{"formula": "orthorhombic InSbS3", "sg": "Cmc21", "case": "on the lattice of InAsS3", "xc": "DD-r2SCANH+SOC", "calculated energy gap [eV]": 1.05}
{"formula": "NaLiTa2S4", "sg": "P-3m1", "xc": "DFT (LDA)", "calculated energy gap [eV]": 0.59}
{"formula": "monoclinic ordered In0.5Al0.5Se", "sg": "Cc", "xc": "PBEsol+D3(BJ)", "calculated energy gap [eV]": 1.20}
{"formula": "trigonal ordered Sc0.5Al0.5N", "sg": "P3m1", "case": "-1.5% uniaxial strain along [11-20]", "xc": "DFT (r2SCAN)", "calculated energy gap [eV]": 3.49}
{"formula": "D019 MoIr3", "xc": "rMS-RPBEl", "calculated energy gap [eV]": 0.00}
{"formula": "Y2InGe", "sg": "Amm2", "xc": "hybrid DFT (HSE06)", "calculated energy gap [eV]": 0.00}
{"formula": "tetragonal sodium tetraiodoaluminate", "sg": "I-4", "xc": "DFT (PBEsol)", "calculated energy gap [eV]": 3.72}
{"formula": "orthorhombic CuAsS", "sg": "Pmn21", "xc": "HSE03+SOC", "calculated energy gap [eV]": 0.00}
{"formula": "orthorhombic Zn3Se2S", "sg": "Cmc21", "xc": "DSH", "calculated energy gap [eV]": 3.25}
{"formula": "tetragonal aluminum niobate", "sg": "I41md", "case": "+1.5% shear strain between [001] and [100]", "xc": "HSE12s", "calculated energy gap [eV]": 4.06}
{"formula": "tetragonal ordered GaAs0.8Sb0.2", "sg": "I-4m2", "case": "on the lattice of In5As4Sb", "xc": "optB86b-vdW", "calculated energy gap [eV]": 0.00}
{"formula": "trigonal Cd6Te5Se", "sg": "P31m", "xc": "optB88-vdW", "calculated energy gap [eV]": 0.52}
{"formula": "rhombohedral LaAuSTe", "sg": "R-3m", "xc": "r2SCAN+D3(BJ)", "calculated energy gap [eV]": 0.00}
{"formula": "orthorhombic SiSSe", "sg": "Ima2", "xc": "DFT (LDA)", "calculated energy gap [eV]": 2.25}
{"formula": "tetragonal W3Cr5", "sg": "P4/mmm", "xc": "mBEEF", "calculated energy gap [eV]": 0.00}
{"formula": "alpha-lithium oxide", "case": "+4.5% uniaxial strain along [111], other dimensions held", "xc": "HSE06@PBE", "calculated energy gap [eV]": 6.54, "experiment": "unstrained Li2O (Fm-3m): band gap 8.0 eV (single crystal)"}
{"formula": "tetragonal Sr2Ag", "sg": "I4/mmm", "case": "on the lattice of Ba2Ag", "xc": "hybrid DFT (HSE06)", "calculated energy gap [eV]": 0.00}
{"formula": "monoclinic WTeSe4", "sg": "P2/m", "xc": "sX-LDA", "calculated energy gap [eV]": 0.00}
{"formula": "Sc2STeSe", "sg": "P2/m", "xc": "r2SCAN+rVV10", "calculated energy gap [eV]": 0.40}
{"formula": "tetragonal ordered Ca0.25Sr0.75S", "sg": "P4/mmm", "case": "+1.5% biaxial strain in the (100) plane", "xc": "DD-RSH-CAM", "calculated energy gap [eV]": 4.24}
{"formula": "Ba4SbBr5", "sg": "Immm", "xc": "hybrid DFT (HSE06)", "calculated energy gap [eV]": 2.00}
{"formula": "Ta3Cr", "sg": "P4/mmm", "case": "+2% biaxial strain in the (100) plane", "xc": "hybrid DFT (HSE06)", "calculated energy gap [eV]": 0.00}
{"formula": "bixbyite In2O3", "sg": "Ia-3", "xc": "DFT (LDA)", "calculated energy gap [eV]": 0.96, "experiment": "band gap 2.9 eV (bixbyite)"}
{"formula": "Na2CoSnI6", "sg": "R3", "xc": "PBEsol+DMFT", "remark": "doubtful: the run may have ended in a false, metastable or unconverged electronic or spin state", "calculated energy gap [eV]": 2.08}